Simulation summary

[DFT (r2SCAN)] Ca2 O3 Sc1 (Immm): shear modulus = 96 GPa, elastic modulus (E) = 234 GPa
[r2SCAN+U] Sr2CuTaO6 (I4/m): volume per atom = 12 Å^3/atom
[hybrid DFT (HSE06)] F42 Si13 (Pm): computed Eg (direct) = 3.13 eV, density = 1.76 g/cm3, formation energy ΔEcp relative to the most competing phases = 51 meV atom⁻¹
[r2SCAN+rVV10] Bi1 Sb1 (P4/mmm): formation energy per atom = 0.1 eV per atom
[DFT (r2SCAN)] Ga4 Rh1 Si2 Sr1 (P4/mmm): density = 5.88 g/cm3, formation energy ΔEcp relative to the most competing phases = 90 meV atom⁻¹, cohesion energy = 3.92 eV per atom, N(EF) = 0.28 per eV per atom
[DFT (r2SCAN)] Cu1 La3 N3 (P4/mmm): magnetic moment per atom = 0.0 Bohr magnetons per atom
[DFT (r2SCAN)] ScMg3B8 (P6/mmm): resistivity ρ at 300 K = 12 uOhm cm
[DFT (r2SCAN)] O4 Sb1 Sc1 (Cmmm), temperature: 300: phonon thermal conductivity along the c axis at room temperature from r2SCAN Boltzmann transport calculations = 52.46 W/mK
[DFT (r2SCAN)] As4 Au3 La3 (I-43d): density = 9.13 g/cm3, formation energy ΔEcp relative to the most competing phases = 54 meV atom⁻¹, cohesion energy = 4.41 eV per atom
[r2SCAN+rVV10] Li5Sr3Si4 (P-6), (10-10) surface: surface formation energy = 0.3 J/m2
[DFT (r2SCAN)] Cu2Te (C2/m): formation energy per atom = -0.1 eV per atom; vs lab value: Cu2Te (phase not stated): formation enthalpy -0.145 eV/atom (298 K)
[DFT (r2SCAN)] LuBeAsTe (P3m1), temperature: 300: max. principal κL (300 K, BTE, r2SCAN) = 9.04 W/mK, direction-averaged phonon thermal conductivity of the isotopically pure crystal at room temperature from the Boltzmann transport equation with r2SCAN = 8.92 W/mK, four-phonon contribution to the total scattering rate of heat-carrying phonons at room temperature (BTE, r2SCAN) = 6.6 %, mean free path above which phonons carry half of the heat at room temperature (Boltzmann transport, r²SCAN) = 70.2 nm, lattice thermal conductivity along the a axis at room temperature from the Boltzmann transport equation with r2SCAN = 9.04 W/mK, phonon thermal conductivity along b at room temperature from r²SCAN Boltzmann transport calculations = 9.04 W/mK